{"compound": "SnF4(s)", "space_group": "I4/mmm", "system": "etch reaction SnF4(s) + H2(g) → SnHF3(g) + HF(g)", "method": "ωB97M-V//r²SCAN+rVV10", "remark": "only r2SCAN+rVV10 has a lab check's verdict", "overall reaction energy per atom removed [eV]": 1.96}
{"compound": "bare α-Al2O3(0001)", "system": "surface Al atom (bonded to 3 O, and to N of the adsorbate; 0.5 Å above the adsorbate-free surface's top heavy atom) beside the adsorbed product of the step SiMe3(NMe2) → SiMe3* + NMe2*, coverage 0.73 per nm²", "method": "r²SCAN on r²SCAN+rVV10 geometries", "remark": "the product may have lower forms", "Bader charge of Al (ground state) [e]": 2.47, "Bader charge of Al (with the core hole, counting its charge) [e]": 2.93}
{"compound": "SiH on Rh(211)", "method": "rev-vdW-DF2", "net Bader charge on the adsorbate [e]": 0.65, "work function change on adsorption (one adsorbate per 1.07 nm²) [eV]": -0.01, "highest harmonic wavenumber of the adsorbate [cm-1]": 2058}
{"compound": "CrCl5(H2O)²⁻ ion in water solution", "system": "octahedral quartet, three unpaired electrons", "method": "B3LYP-D4/C-PCM with no outer waters", "O-H bond length of the most positive H [Å]": 0.974, "zero-point energy [kJ/mol]": 80.2, "coordination number of Cr": 6}
{"compound": "amorphous InGaZnO4 with a low mass density of 5.24 g cm⁻³", "system": "O vacancy holding one H (charge 0; as H on metal; the missing O was bonded to 2 Ga and 1 Zn; nearest metals Ga at 1.8 Å, Ga at 2.0 Å, Zn at 2.3 Å, In at 3.4 Å and In at 3.9 Å)", "method": "HSE06", "remark": "not checked against measurements; a learned potential made the glass; it may ionize in a larger cell", "energy relative to the mean of the two neighbouring charge states (positive if this form is never stable) [eV]": 0.56}
{"compound": "Al7GaN8", "space_group": "Cm, No. 8", "system": "substitutional La impurity at the Al site, ordered alloy, Wyckoff position 2a, coordinated by 4 N at an average distance of 1.90 Å", "method": "DD-RSH-CAM", "remark": "less sure for a partly filled d or f shell", "transition level above valence band (+2/+1) [eV]": 0.32, "transition level below conduction band (+2/+1) [eV]": 5.67, "transition level above valence band (+1/0) [eV]": 1.19, "transition level below conduction band (+1/0) [eV]": 4.79}
{"compound": "slab model of the orthorhombic Pca21 Hf0.5Zr0.5O2 (011) surface (free-standing, 8 cation layers)", "system": "3 H2O adsorbed per side and 1 H⁺ moved to the negative side from the positive side for every 37 Å², alternately stacked Hf and Zr planes, polar direction parallel to c", "method": "r²SCAN on r²SCAN+rVV10 geometries", "remark": "not checked against measurements", "surface energy (mean of both faces, relative to the crystal and free H2O at 0 K) [J/m²]": -0.13, "energy relative to the bulk monoclinic (P21/c) phase and free H2O at 0 K [meV per cation]": 16.9, "energy of the crystal that it was cut from relative to the bulk monoclinic (P21/c) phase [meV per cation]": 54.6}
{"compound": "the gas-phase protolysis WCl6 + CH3OH → W(CH3O)Cl5 + HCl", "method": "PW6B95-D3(BJ)//ωB97X-D3(BJ) (ωB97X-V for some structures)", "remark": "the same calculation in ωB97M-V missed its lab check on activation energies; part of the path wasn't followed, so the barrier may be higher", "activation enthalpy at 298 K (from separated reactants, singlet path) [kJ/mol]": 68.5}
{"compound": "dissociative (e,2e) ionization of gas-phase Ru(C2H4)(CO)2 to C2H4⁺ and neutral Ru(CO)2", "method": "CCSD(T)//ωB97X-D3(BJ)", "remark": "not checked against measurements", "thermochemical threshold energy at 0 K [eV]": 12.00}
{"compound": "reaction Ru(cymene)* → Ru(cyclo[C(C(CH3)2)CHCHC(CH3)CHCH])* + H* on Ru(0001)", "system": "cymene: p-cymene", "method": "harmonic transition-state theory on rev-vdW-DF2", "remark": "this method missed its lab check on barriers", "log10 of the forward rate constant in s⁻¹ (200 °C)": 5.0, "log10 of the forward rate constant in s⁻¹ (300 °C)": 6.5, "log10 of the forward rate constant in s⁻¹ (400 °C)": 7.5, "log10 of the backward rate constant in s⁻¹ (300 °C, per site at unit coverages)": 1.1}
{"compound": "AlN (aluminum nitride)", "space_group": "P63mc, No. 186", "system": "ordered alloy with Sn on 1 of 8 Al sites, wurtzite, charge-neutral Al7SnN8 supercell, space group P3m1", "method": "PBEsol", "mean lattice constant a (of the host's cell) [Å]": 3.169, "mean lattice constant c (of the host's cell) [Å]": 5.147}
{"compound": "the aqueous oxidation of the Si-Si bond of Si(OH)3-SiH3 (a cluster model of silicon) by ClO⁻", "system": "3 further explicit waters, etchant at 1 mol/L, one-step oxidation", "method": "B3LYP-D4/C-PCM", "remark": "this method missed its lab check", "Gibbs energy rise at 25 °C (between the two points that set ωB97M-V's barrier) [kJ/mol]": 43.6}
{"compound": "Si (silicon)", "system": "interstitial Tc, lowest-energy configuration for each charge state", "method": "HSE06", "transition level above valence band (0/-1) [eV]": 0.97, "pressure coefficient of the transition level's height above the valence band (0/-1) [meV/GPa]": -8, "pressure coefficient of the transition level's depth below the conduction band (0/-1) [meV/GPa]": -10}
{"compound": "SiO2/GaN structure with polar interfaces", "system": "Si atom (bonded to 4 O at 1.61 to 1.63 Å; 5.1 Å into the amorphous SiO2 from the interface at the N face (000-1) of GaN) in a stack", "method": "HSE06", "remark": "one small model of the interface", "intrinsic-atomic-orbital (IAO) charge of Si (ground state) [e]": 1.83}
{"compound": "the reaction Al(CH3CH(CH2)CH3)Cl2* → Al(CH3CH(CH2)CH3)Cl* + Cl* on Al-terminated Al3Ta(110)", "method": "RPBE//rev-vdW-DF2", "remark": "this method puts whole depositions too far uphill", "reaction energy (each species adsorbed separately) [eV]": 0.29}
{"compound": "breaking of the Si–N linkage by the OH⁻ ion in water for hydrogen-rich nitride or polysilazane modeled as the SiH2(NH2)-NHSiH3 cluster", "system": "microsolvated by 3 extra waters, 1 mol/L etchant, associative route, not the most favorable path found", "method": "ωB97M-V/C-PCM//B3LYP-D4", "remark": "this method missed its lab check; ωB97M-V's Si-N barriers are far below those from measured etch rates", "Gibbs energy barrier at 25 °C (largest rise from the reactants or any minimum reached first) [kJ/mol]": 48.0}
{"compound": "gaseous RhMeF", "system": "name: fluoro(methyl)rhodium", "method": "B2GP-PLYP-D3(BJ)//ωB97X-D3(BJ)", "remark": "not checked against measurements", "adiabatic ionization energy [eV]": 9.00, "adiabatic electron affinity [eV]": 2.08, "anion vertical detachment energy [eV]": 2.51}
{"compound": "CHNH(ads) → CNH(ads) + H(ads) on Al-terminated θ-phase CuAl2(001)", "method": "rev-vdW-DF2", "C-H distance in the transition state (breaking bond) [Å]": 1.71, "magnitude of the transition state's imaginary frequency (rigid slab) [cm-1]": 891, "net Bader charge on the adsorbate in the transition state [e]": -2.27, "zero-point correction to the forward barrier [eV]": -0.17}
{"compound": "amorphous In-Zn oxide (In:Zn = 1:5)", "system": "Zn atom (bonded to 5 O; 3.53 Å from the defect) at interstitial H (charge -1; as a hydroxyl; nearest metals In at 2.3 Å, Zn at 2.4 Å, Zn at 2.5 Å, Zn at 2.5 Å and Zn at 2.6 Å)", "method": "r2SCAN", "remark": "not checked against measurements; a learned potential made the glass; metals trap two of the electrons, and in HSE06 such forms are almost never as stable as charge +1; without the cell's charged background, about 0.2 eV higher per unit of positive charge; with the core hole its sign may differ", "initial-state Zn 1s binding-energy shift (relative to its element's mean in the defect-free film) [eV]": 0.15, "initial-state Zn 1s binding-energy shift (relative to the same atom without the defect) [eV]": -0.01}
{"compound": "the reaction SiHCH3* → CH3* + SiH* on Ni/Si-terminated NiSi(111)", "method": "r²SCAN+rVV10//rev-vdW-DF2", "remark": "not checked against measurements", "reaction energy (each species adsorbed separately) [eV]": -1.14}
{"compound": "amorphous oxide with a metal composition of In:Ga:Zn = 3:1:1", "system": "Ga atom (with a share of the trapped electrons; neighbours O at 1.87, 1.91 and 1.95 Å; nearest metal In at 2.63 Å; 1.64 Å from the defect) at an O vacancy holding one H (charge -1; as H on metal; the missing O was bonded to 2 In and 2 Zn; nearest metals Ga at 1.6 Å, In at 1.6 Å, Zn at 2.1 Å, Ga at 3.2 Å and Zn at 3.4 Å)", "method": "HSE06 on r²SCAN geometries", "remark": "such values missed their lab check; a learned potential made the glass; it may ionize in a larger cell; metals trap two of the electrons, and in HSE06 such forms are almost never as stable as charge +1", "quadrupole coupling C_Q of ⁷¹Ga [MHz]": -19.6, "field-gradient asymmetry η": 0.59}
{"compound": "gas-phase dissociative ionization e⁻ + GaMeF → GaMe + F⁺ + 2 e⁻", "method": "r²SCAN-D4//ωB97X-D3(BJ)", "remark": "not checked against measurements", "thermochemical threshold energy at 0 K [eV]": 21.77}
{"compound": "α-quartz silica", "system": "substitutional C impurity at the O site complexed with interstitial Na, charge -1, C1 symmetry, atom: the defect's C, with 3 Si as neighbours", "method": "HSE06 at r²SCAN's lattice", "single-atom (Einstein) wavenumber (stiffest axis, with all other atoms held) [cm-1]": 1055}
{"compound": "Al + Al system (two neutral atoms in free space)", "system": "ΔE = E_pair − ΣE_atom, lowest electronic state identified", "method": "scalar-relativistic LDA", "remark": "not checked against measurements", "interaction energy (0.1 Å apart) [eV]": 12473.7, "interaction energy (0.125 Å apart) [eV]": 8754.9, "interaction energy (0.15 Å apart) [eV]": 6459.3, "interaction energy (0.2 Å apart) [eV]": 3817.6, "interaction energy (0.25 Å apart) [eV]": 2404.6, "interaction energy (0.3 Å apart) [eV]": 1595.0}
{"compound": "beta-Ga2O3", "space_group": "C2/m", "system": "C on O's site, charge +3, spin 1/2, on the O site with 3 Ga at a mean 1.91 Å, about C1 symmetry, nucleus: C with 2 O at 1.37 to 1.40 Å and 1 Ga at 2.01 Å, part of the defect and with the most spin", "method": "PBEsol on HSE06 geometries", "remark": "this charge is never the stable one", "isotropic ¹³C hyperfine coupling a [MHz]": 84.6, "axial ¹³C hyperfine coupling b (A∥ = a + 2b) [MHz]": 60.6, "net spin on the atom (in its Voronoi cell) [electrons]": 0.572}
{"compound": "Mo(321): cyclo[CH2CH2CH2CH2CH2CH2]* → cyclo[CH2CH2CH2CH2CH2CH]* + H*", "method": "rev-vdW-DF2", "C-H distance in the transition state (breaking bond) [Å]": 1.55, "magnitude of the transition state's imaginary frequency (rigid slab) [cm-1]": 914, "net Bader charge on the adsorbate in the transition state [e]": -0.36, "zero-point correction to the forward barrier [eV]": -0.20}
{"compound": "GaAs", "space_group": "F-43m", "system": "recoiling As atom, bonded to 4 Ga, 144-atom cell at 0 K, kicked along [0.75 0.4 1], 54° from pointing at a bonded neighbour, on a line that passes 1.3 Å from the As atom 3.8 Å ahead, one trajectory after a recoil of 14.3 eV", "method": "r²SCAN molecular dynamics", "potential energy over the perfect crystal's (at 679.82 fs) [eV]": 9.80}
{"compound": "gaseous WCl5(NEtMe)⁻", "system": "doublet, anion of: pentachloro(ethylmethylamido)tungsten", "method": "ωB97X-D3(BJ)", "highest Hirshfeld spin population on one Cl atom": 0.06, "Hirshfeld spin population on the ethylmethylamido ligand": -0.01}
{"compound": "AlH2Cl adsorbate on γ-phase TiAl(110) with Al termination", "method": "RPBE//rev-vdW-DF2", "remark": "the same calculation in rev-vdW-DF2 missed its lab check; a bond is so stretched that an adsorbate may be little more than its pieces", "adsorption energy (negative if bound) [eV]": -1.58, "formation energy (against Al(s), HCl(g) and H2(g)) [eV]": -1.78}
{"compound": "gas-phase reaction GeH2F2⁻ → GeHF2⁻ + H", "method": "ωB97M-V//ωB97X-D3(BJ)", "remark": "not checked against measurements", "dissociation energy at 0 K [eV]": 1.00}
{"compound": "2H-molybdenum disulfide", "space_group": "P63/mmc, No. 194", "system": "interstitial H complexed with interstitial H, 2H, expt. lattice, 0 charge state", "method": "r2SCAN", "remark": "such values missed their lab check, which had only other elements", "initial-state S 2p binding-energy shift from the perfect crystal (mean over 3 atoms 2.4 Å from the defect's centre) [eV]": 0.02, "initial-state S 2p binding-energy shift from the perfect crystal (mean over 3 atoms 2.5 Å from the defect's centre) [eV]": 0.02, "initial-state Mo 3d binding-energy shift from the perfect crystal (mean over 6 atoms 3.6 Å from the defect's centre) [eV]": 0.02, "initial-state S 2p binding-energy shift from the perfect crystal (mean over 2 atoms 4.0 Å from the defect's centre) [eV]": 0.00, "initial-state Mo 3d binding-energy shift from the perfect crystal (mean over 6 atoms 4.8 Å from the defect's centre) [eV]": -0.03}
{"compound": "product complex of the gas-phase protolysis IrCp(CO)2 + N2H4 → Ir(NH2NH)(CO)2 + CpH", "system": "spin singlet", "method": "PW6B95-D3(BJ)//ωB97X-D3(BJ)", "remark": "not checked against measurements", "enthalpy at 298 K relative to the separated reactants [kJ/mol]": 77.2}